* C (Fd-3m, no. 227), Li on a lattice site (Li(C)), net magnetization 2 μB (q = -1), 1 μB (q = -2): r²SCAN (remark: this method missed its lab check) (-/2-) double acceptor level above the valence band 2.83 eV, (-/2-) double acceptor level below the conduction band 1.53 eV